First-principles data

crystal, system, functional, remark, result
Si-N bond scission by aqueous HF in Si(NH₂)₂(OH)-NHSiH₃ (a model cluster for Si3N4), "associative pathway, 3 additional explicit waters, etchant concentration 1 mol/L", ωB97M-V/C-PCM//B3LYP-D4, this method missed its lab check, "Gibbs energy of the fourth transition state relative to the separated reactants (Si-F forms, 25 °C) -4.7 kJ/mol; Gibbs energy of the fourth intermediate relative to the separated reactants (adduct, 25 °C) -59.0 kJ/mol; Gibbs energy of the fifth intermediate relative to the separated reactants (adduct, 25 °C) -7.0 kJ/mol; Gibbs energy of the sixth transition state relative to the separated reactants (H transfer, 25 °C) 1.7 kJ/mol; Gibbs energy of the sixth intermediate relative to the separated reactants (adduct, 25 °C) 4.7 kJ/mol; Gibbs energy of the product complex relative to the separated reactants (25 °C) -84.6 kJ/mol"
the aqueous cleavage of the Si-F bond of SiF3-F by NH3, "3 further explicit waters, etchant at 1 mol/L, associative path", DLPNO-CCSD(T)/CBS//B3LYP-D4 plus ωB97M-V/SMD solvation, this method missed its lab check, "Gibbs energy of the fourth transition state relative to the separated reactants (Si-F breaks and 3 H transfers, 25 °C) 27.2 kJ/mol; Gibbs energy of the product complex relative to the separated reactants (25 °C) 0.1 kJ/mol"
water attack facilitated by H₃PO₄(aq) on the SiN_x model cluster SiF₃-NHSiH₃ with rupture of the Si–N bond, "associative pathway, 3 additional explicit waters, etchant concentration 1 mol/L", PBE0-D3(BJ)/SMD//B3LYP-D4, "this method missed its lab check; in ωB97M-V/SMD it lies below a neighboring minimum, so is no barrier from that side", "Gibbs energy of the fourth transition state relative to the separated reactants (H transfer, 25 °C) -29.9 kJ/mol"
the aqueous cleavage of the Si-Si bond of SiH(NH2)2-SiH3 (a cluster model of silicon-rich nitride) by HF2⁻, "3 further explicit waters, etchant at 1 mol/L, associative path", PBE0-D3(BJ)/SMD//B3LYP-D4, this method missed its lab check, "Gibbs energy of the fourth transition state relative to the separated reactants (H transfer, 25 °C) 1.5 kJ/mol; Gibbs energy of the product complex relative to the separated reactants (25 °C) -110.5 kJ/mol"
the aqueous cleavage of the Si-O bond of Si(OSi(OH)3)2F-OSi(OH)3 (a cluster model of SiO2) by water, "3 further explicit waters, in pure water, associative path", r2SCAN-D4/SMD//B3LYP-D4, this method missed its lab check, "Gibbs energy of the fourth transition state relative to the separated reactants (Si-O breaks, 25 °C) 47.1 kJ/mol; Gibbs energy of the product complex relative to the separated reactants (25 °C) 7.7 kJ/mol"
the aqueous cleavage of the Si-N bond of Si(NH2)2F-NHSiH3 (a cluster model of silicon nitride) by HF, "3 further explicit waters, etchant at 1 mol/L, associative path", r2SCAN-D4/SMD//B3LYP-D4, "this method missed its lab check; in ωB97M-V/SMD it lies below a neighboring minimum, so is no barrier from that side", "Gibbs energy of the fourth transition state relative to the separated reactants (H transfer, 25 °C) -57.6 kJ/mol"
the aqueous cleavage of the Ge-Ge bond of GeF3-GeH3 (a cluster model of germanium) by F⁻, "3 further explicit waters, etchant at 1 mol/L, associative path", ωB97M-V/SMD//B3LYP-D4, "this method missed its lab check; in ωB97M-V/SMD it lies below a neighboring minimum, so is no barrier from that side", "Gibbs energy of the fourth transition state relative to the separated reactants (2 H transfers, 25 °C) 121.3 kJ/mol"
the aqueous cleavage of the Si-Sn bond of SiF3-SnH3 (a cluster model of SiGeSn) by water, "3 further explicit waters, in pure water, associative path", LC-ωPBE-D3(BJ)/SMD//B3LYP-D4, this method missed its lab check, "Gibbs energy of the fourth transition state relative to the separated reactants (H transfer, 25 °C) 47.0 kJ/mol; Gibbs energy of the product complex relative to the separated reactants (25 °C) -67.3 kJ/mol"